crystal  space group  system  theory  remark  result
m-HfO2  -  pair made of H in an interstitial position and W replacing Hf, lowest-energy configuration for each charge state  r2SCAN  the supercell may bias an open shell's anisotropy; not checked against measurements  lowest principal value of the elastic dipole (positive if it expands the crystal) (charge -1, Fermi level at the valence band top) 0.6 eV; middle principal value of the elastic dipole (positive if it expands the crystal) (charge -1, Fermi level at the valence band top) 2.5 eV; highest principal value of the elastic dipole (positive if it expands the crystal) (charge -1, Fermi level at the valence band top) 8.5 eV
4H-SiC  P63mc  Cl on C's site next to interstitial H, in its lowest form at each charge  r2SCAN  not checked against measurements  lowest principal value of the elastic dipole (positive if it expands the crystal) (charge +1, Fermi level at the valence band top) 18.0 eV; middle principal value of the elastic dipole (positive if it expands the crystal) (charge +1, Fermi level at the valence band top) 21.5 eV; highest principal value of the elastic dipole (positive if it expands the crystal) (charge +1, Fermi level at the valence band top) 22.7 eV